We ran r²SCAN+rVV10 on Pd substituting for Cu in Cu2FeSnS4 (Fmm2) (1 in 8) (remark: doubtful: the moment doesn't fit the electron count, so bands are partly filled on this k-mesh) and found that its total spin magnetic moment of the cell is 0.671 Bohr magnetons and its max. atomic spin moment m$_s$ is 3.210 Bohr magnetons.

We ran DFT-LDA on $\mathrm{Ge_{P}}$ in Zn$_2$PI (R3m) (1 out of 7) (remark: doubtful) and found that its total spin magnetic moment of the cell is 0.284 Bohr magnetons and its max. atomic spin moment m$_s$ is 0.027 Bohr magnetons.

We ran GGA-PBEsol on $\mathrm{Pb_{Al}}$ in wurtzite AlP (P6$_3$mc) (1 out of 18) (remark: doubtful) and found that its total spin magnetic moment of the cell is 0.214 Bohr magnetons and its max. atomic spin moment m$_s$ is 0.018 Bohr magnetons.

When $\mathrm{Na_{Nb}}$ (q = 0) in Na$_2$TaNbO$_6$ (R$\bar{3}$) (supercell size: 40 atoms) is calculated with SCAN, the total spin magnetic moment of the cell is 4 Bohr magnetons and the max. atomic spin moment m$_s$ is 0.406 Bohr magnetons.

When $\mathrm{v_{Ti}}$ (q = 0) (6-fold site) in BaSrTi$_2$O$_6$ (P4mm) (supercell size: 30 atoms) is calculated with r²SCAN (remark: doubtful: the moment doesn't fit the electron count, so bands are partly filled on this k-mesh), the total spin magnetic moment of the cell is 3.625 Bohr magnetons and the max. atomic spin moment m$_s$ is 0.502 Bohr magnetons.

When N substituting for O (1-fold site) in Ga3PO7 (R3m) (1 in 21) is calculated with GGA-PBEsol, the total spin magnetic moment of the cell is 1 Bohr magnetons and the max. atomic spin moment m$_s$ is 0.323 Bohr magnetons.

When $\mathrm{N_{i}}$ (q = 0) in Ge$_3$Si$_3$N$_8$ (P$\bar{6}$) (supercell size: 28 atoms) is calculated with RPBE, the total spin magnetic moment of the cell is 1 Bohr magnetons and the max. atomic spin moment m$_s$ is 0.186 Bohr magnetons.

When As substituting for Se in 2H-WSe2 (P63/mmc) (under -0.5% of biaxial strain in the (0001) plane, 1 in 16) is calculated with HSE (remark: doubtful), the total spin magnetic moment of the cell is 0.500 Bohr magnetons and the max. atomic spin moment m$_s$ is 0.075 Bohr magnetons.

When $\mathrm{Nb_{Ti}}$ in ilmenite-type CoTiO$_3$ (1 out of 8) is calculated with GGA-PBE, the total spin magnetic moment of the cell is 23 Bohr magnetons and the max. atomic spin moment m$_s$ is 2.398 Bohr magnetons.

When $\mathrm{v_{P}}$ (q = 0) in K$_4$ZnP$_2$ (R$\bar{3}$m) (supercell size: 28 atoms) is calculated with PBEsol+D3 (remark: doubtful: the moment doesn't fit the electron count, so bands are partly filled on this k-mesh), the total spin magnetic moment of the cell is 0.684 Bohr magnetons and the max. atomic spin moment m$_s$ is 0.096 Bohr magnetons.

We ran GGA-PBE on a neutral P interstitial in Al3InP4 (P-43m) (32-atom cell) (remark: doubtful: the moment doesn't fit the electron count, so bands are partly filled on this k-mesh) and found that its total spin magnetic moment of the cell is 0.785 Bohr magnetons and its max. atomic spin moment m$_s$ is 0.059 Bohr magnetons.

We ran WC on an I dopant on a Te site (next to 3 V) in WVS₂Te₂ (P3m1, no. 156) (on 1 of 8 sublattice sites) and found that its total spin magnetic moment of the cell is 1.659 Bohr magnetons and its max. atomic spin moment m$_s$ is 0.389 Bohr magnetons.

We ran GGA-PBEsol on $\mathrm{C_{N}}$ in cubic AlN (F$\bar{4}$3m) (1 out of 27) and found that its total spin magnetic moment of the cell is 1 Bohr magnetons and its max. atomic spin moment m$_s$ is 0.328 Bohr magnetons.